Computed values

| Crystal | Symmetry | Theory | Remark | Result |
|---|---|---|---|---|
| MgHfO3 | R-3 | DFT-LDA | doubtful | hole mass (harmonic mean over directions) 2.058 m_e |
| Sn₂PbS₂I₂ | C2/m | r2SCAN meta-GGA | - | hole mass (harmonic mean over directions) 0.421 m_e; highest zone-centre vibration of the computed cell 254.4 cm⁻¹; energy of mixing from Pb3S2I2 and Sn3S2I2 in the C2/m structure -8.854 meV/atom |
| In₃YSb₂S₆ | Cm | r2SCAN meta-GGA | - | hole mass (harmonic mean over directions) 0.750 m_e |
| AgScSnO₄ | I4̄ | r2SCAN meta-GGA | doubtful | hole mass (harmonic mean over directions) 4.501 m_e |
| Y2ScGaN4 | R3m | r2SCAN meta-GGA | - | hole mass (harmonic mean over directions) 0.617 m_e |
| Ba2CaSrNb2O9 | P-3m1 | r2SCAN meta-GGA | doubtful | hole mass (harmonic mean over directions) 1.884 m_e |
| MgZnHgCl₆ | Cm | HSE06+D3(BJ) | doubtful | hole mass (harmonic mean over directions) 1.109 m_e |
| BaCaSnO₄ | Cmcm | DFT (PBEsol) | doubtful | hole mass (harmonic mean over directions) 1.509 m_e |
| BaCaB2O5 | C2 | DFT (PBEsol) | doubtful | hole mass (harmonic mean over directions) 3.057 m_e |
| ordered Cs₀.₅Rb₀.₅I₀.₅Br₀.₅ | Imm2 | TASK | doubtful | hole mass (harmonic mean over directions) 1.980 m_e |
| Cs₃AgAuI | I4/mmm | AM05 | - | hole mass (harmonic mean over directions) 0.289 m_e; energy of mixing from Cs3Au2I and Cs3Ag2I in the P4/mmm structure 3.031 meV/atom |
| PbCd₄Se₅ | Imm2 | GLLB-SC | - | hole mass (harmonic mean over directions) 2.133 m_e |
| ZrTeHBr | R3m | r²SCAN+D3(BJ) | - | hole mass (harmonic mean over directions) 0.716 m_e |
| ordered PbSe₀.₈Te₀.₂ | R3̄m | r2SCAN meta-GGA | doubtful | hole mass (harmonic mean over directions) 0.138 m_e |
| Zn3CdSTe3 | Cm | HSE06 hybrid DFT | - | hole mass (harmonic mean over directions) 0.276 m_e; shear modulus (Hill average) 22.94 GPa; Young's modulus (Hill average) 59.73 GPa; highest zone-centre vibration of the computed cell 277.4 cm⁻¹; energy of mixing from Zn4STe3 and Cd4STe3 in the I-42m structure 5.753 meV/atom; Poisson's ratio (Hill average) 0.302 |
| Lu₂MoO₆ | I4̄2m | TM | doubtful | hole mass (harmonic mean over directions) 2.005 m_e |
| CaMg₃H₄As₄ | P2 | DFT (PBEsol) | - | hole mass (harmonic mean over directions) 0.278 m_e; shear modulus (Hill average) 14.17 GPa; Young's modulus (Hill average) 36.01 GPa; Poisson's ratio (Hill average) 0.271; longitudinal speed of sound in a polycrystal 3.776 km/s |
| ordered Zn₀.₅Hg₀.₅Se₀.₇₅Te₀.₂₅ | P3m1 | TASK | - | hole mass (harmonic mean over directions) 0.211 m_e |
| ZnInGaTe₄ | I4̄ | DFT (PBEsol) | - | hole mass (harmonic mean over directions) 0.179 m_e; shear modulus (Hill average) 18.67 GPa; Young's modulus (Hill average) 47.05 GPa; elastic constant C11 50.69 GPa; elastic constant C12 29.44 GPa; elastic constant C13 22.33 GPa |
| As3PS6 | Pm | rVV10 | doubtful | hole mass (harmonic mean over directions) 0.650 m_e |
| Ba2SiS4 | P21/m | TASK | doubtful | hole mass (harmonic mean over directions) 0.812 m_e |
| YScAl2N4 | P2/m | DFT (PBEsol) | - | hole mass (harmonic mean over directions) 0.468 m_e; shear modulus (Hill average) 128.3 GPa; Young's modulus (Hill average) 320.9 GPa; Poisson's ratio (Hill average) 0.250; longitudinal speed of sound in a polycrystal 8.954 km/s |
| SnSi5 | I-4m2 | r2SCAN meta-GGA | - | hole mass (harmonic mean over directions) 0.191 m_e |
| Cu2InGaO4 | P-6m2 | r²SCAN+D3(BJ) | doubtful | hole mass (harmonic mean over directions) 3.185 m_e |